First-principles data

a-HfO2 with an OH site density of 6.7 sites/nm², reaction O-H* + Hf(NMe2)4 → O-Hf(NMe2)3* + HNMe2 (Hf(NMe2)4 = tetrakis(dimethylamido)hafnium) at a full inhibitor layer of bis(dimethylamino)dimethylsilane (bound by SiMe2(NMe2)2 + H* → SiC4H12N* + C2H7N; 1.7 per nm²), 1.19 nm² cell, gas at 10 Pa
functional: transition-state theory on optB88-vdW//r²SCAN+rVV10
remark: not checked against measurements; from a constrained structure, not a true saddle; includes a rearrangement of the surface; one patch of a glass that a learned potential made; the top may be a constrained point on the way into the layer; with estimated vibrations
common logarithm of the net per-site reaction rate in s⁻¹ at 150 °C, competition from other reactions ignored: -9.9
common logarithm of the net per-site reaction rate in s⁻¹ at 250 °C, competition from other reactions ignored: -9.5
common logarithm of the net per-site reaction rate in s⁻¹ at 350 °C, competition from other reactions ignored: -9.2

α-cristobalite SiO2(101) with 4.9 single silanols per nm², Cl atom (in Cl4HOSi2; bonded to Si; one of 4 alike) of the adsorbed product of the step O-Si(SiCl3)Cl2* + H2O → O-Si(SiCl3)Cl(OH)* + HCl (earlier: Si2Cl6 binds at O-H and loses Cl as HCl; SiCl3 = trichlorosilyl), coverage 0.61 per nm²
functional: HSE06 ΔSCF on r²SCAN+rVV10 geometries
remark: not checked against measurements; the product may have lower forms
Cl 2p3/2 core-level shift (CLS) from the line of Cl bound to Si in gas-phase Si2Cl6: -0.36 eV

decomposition of surface-bound CH4 to surface-bound CH3 and hydrogen adatom on Rh(211)
functional: optB88-vdW//rev-vdW-DF2
remark: not checked against measurements
ΔEr (each adsorbed species calculated separately): -0.20 eV

In in place of one Al atom 4.2 Å below the Al/Ni-terminated NiAl(110) surface
functional: BEEF-vdW on rescaled rev-vdW-DF2 geometries
remark: the same calculation in rev-vdW-DF2 missed its lab check on pure metals
In-on-Al defect formation energy E_f (chemical potentials: gas-phase InH3 − 3/2 H2 for In, elemental solid for Al): -0.39 eV

amorphous In-Zn oxide (In:Zn = 1:3), O atom (bonded to 4 Zn; 2.64 Å from the defect) at interstitial H (charge -1; as H on metal; nearest metals Zn at 1.6 Å, Zn at 1.8 Å, Zn at 1.8 Å, Zn at 2.5 Å and Zn at 3.3 Å)
functional: r2SCAN
remark: such values missed their lab check; a learned potential made the glass; usually not the lowest form at this charge
electric quadrupole coupling constant C_Q of the O-17 nucleus: 0.74 MHz
electric-field-gradient (EFG) asymmetry η: 0.64

CaGe2Ru2 [#139], r2SCAN structure
functional: r²SCAN + Boltzmann transport with a constant mean free path
remark: this method missed its lab check; so anisotropic that a polycrystal's value can lie far from the mean
apparent carrier density 1/(e·abs(⟨RH⟩)) at 295 K: 0.806 ×10²² cm⁻³
μH/λ at 295 K (mean free path λ in nm): 3.27 cm² V⁻¹ s⁻¹

CaMgSi2O6 in the amorphous state, reaction Si-O + H2O → Si-OH + H-O of one molecule with one Si-O bond, at one 1.7 Å bond picked for a low transition state, with the attacked Si bonded to 5 O, and the leaving O to 2 Si at an angle of 126° to the bond
functional: r²SCAN+rVV10
remark: this method missed its lab check on reaction energies; a learned potential made the glass; other bonds change too; the search is unsure in glasses with a metal
ΔrE relative to the infinitely separated molecule and glass, negative if exoergic: -0.89 eV

amorphous In-Zn-O with In:Zn = 5:1, O atom (bonded to 4 In; 4.00 Å from the defect) at an O vacancy (charge 0; the missing O was bonded to 3 In; nearest metals In at 1.9 Å, In at 2.5 Å, In at 2.5 Å, In at 3.1 Å and In at 3.3 Å)
functional: LAK on r²SCAN geometries
remark: such values missed their lab check; a learned potential made the glass; it may ionize in a larger cell
electric quadrupole coupling constant C_Q of the O-17 nucleus: 2.50 MHz

Si–Si bond breaking by HF attack on Si(OH)F2-SiH3 in water (cluster model for Si), 3 further explicit waters, etchant at 1 mol/L, an alternative to the lowest path found, associative path
functional: ωB97M-V/SMD//B3LYP-D4
remark: this method missed its lab check
ΔG‡(25 °C, largest rise from reactants or any earlier minimum): 96.5 kJ mol⁻¹

Si2N2O/Si(001) interface, Si dangling bond (backed by three Si, a centre of the Pb family) near the interface, 0.8 Å into the Si from interface 1, total charge 0, reaction: Si-H + H2O → Si-OH + H2
functional: r²SCAN + transition-state theory with a kT/h prefactor
remark: one path at one site in one model; the bonds that change differ from those named; not checked against measurements
log10(kf/s⁻¹) with zero-point energy correction at 125 °C: -12.4
log10(kf/s⁻¹) with zero-point energy correction at 400 °C: -1.8
zero-point-corrected log10 of the reverse reaction rate in s⁻¹ at 125 °C: -17.1
zero-point-corrected log10 of the reverse reaction rate in s⁻¹ at 400 °C: -4.6

aqueous cleavage of the Si-Si bond of SiF-Si under the dimer of a nine-atom cage cut from Si(100) and capped with H (a cluster model of silicon) by F⁻, 3 further explicit waters, etchant at 1 mol/L, associative path
functional: PBE0-D3(BJ)/SMD//B3LYP-D4
remark: this method missed its lab check; no saddle was found, so a constrained structure stands in for it
relative Gibbs energy of TS2 (Si-Si cleavage, 25 °C, separated reactants = 0): 65.4 kJ mol⁻¹
Gibbs free energy of TS3 (Si-O bond formation) relative to the separated reactants at 25 °C: 78.4 kJ mol⁻¹

amorphous phase of InGaZnO4 (270 K/ps quench), O atom (bonded to 1 In, 1 Ga and 1 Zn; to 1 In, 1 Ga and 2 Zn without the defect; 3.78 Å from the defect) at interstitial H (charge -1; as a hydroxyl; nearest metals Ga at 2.5 Å, Ga at 2.6 Å, Zn at 2.6 Å, Ga at 2.8 Å and Zn at 2.9 Å)
functional: r2SCAN
remark: not checked against measurements; a learned potential made the glass; it may ionize in a larger cell; metals trap two of the electrons, and in HSE06 such forms are almost never as stable as charge +1; without the cell's charged background, about 0.2 eV higher per unit of positive charge; with the core hole its sign may differ
initial-state O 1s binding energy relative to the average for oxygen in the defect-free film: -0.14 eV
initial-state O 1s core-level binding energy shift relative to the same atom in the defect-free structure: -0.23 eV

bare (0001) face of ruthenium, reaction Hf(NMe2)4 → Hf(NMe2)3* + NMe2* (Hf(NMe2)4 = tetrakis(dimethylamido)hafnium) at a full inhibitor layer of C6H6 (bound by C6H6 → C6H6*; 2.5 per nm²), less one molecule per cell,, 1.57 nm² cell, gas at 10 Pa
functional: transition-state theory on rev-vdW-DF2//r²SCAN+rVV10
remark: not checked against measurements; the inhibitors move aside, over an unknown barrier; with estimated vibrations
base-10 logarithm of the unimolecular rate constant from the adsorbed state in s⁻¹ at 250 °C: 8.7

a single Cu adatom at an A step (with a square microfacet), with Ni in every second site of its edge, of Cu(111)
functional: RPBE
remark: the same calculation in r2SCAN+rVV10 missed its lab check on metal adatoms; the added element's arrangement is assumed
Ead at the lower side of the step edge (isolated-atom reference, negative = stable): -2.888 eV

N2OSi2 [#36], C–vacancy defect pair (C_{N}–V_{O}), charge 0, spin 1/2, about C1 symmetry, nucleus: Si with 1 O at 1.63 Å, 2 N at 1.72 to 1.73 Å and 1 C at 1.81 Å, 1.81 Å from the atom with the most spin
functional: DD-PBE0 on HSE06 geometries
∫(ρ↑ − ρ↓) dV over the atom's Voronoi cell: 0.018 electrons

(0001) face of wurtzite-structure ZnO after hydroxylation, carrying 5.6 OH bridges per nm², surface O atom (bonded to Zn, and to W of the adsorbate; 0.5 Å above the adsorbate-free surface's top heavy atom) beside the adsorbed product of the step O-H* + WF6 → O-WF5* + HF, coverage 0.92 per nm²
functional: r²SCAN ΔSCF on r²SCAN+rVV10 geometries
remark: its lab check passed, but had no case like this; the slab has an unscreened polarization field; the slab's own field lowers the top's lines by roughly 0.2 eV against the substrate's; the product may have lower forms; less sure, as electrons probably drifted into a level that the hole pulls down
O 1s core-electron binding energy (CEBE) from the adsorbate-free substrate's vacuum level on a scale anchored to one measured line: 533.84 eV
O 1s core-level shift with respect to the substrate line: 0.57 eV